Computed values

PBEsol predicts that CdNa$_{2}$Cl$_{4}$ (Cmmm) has an energy of formation of -1.5 eV/atom.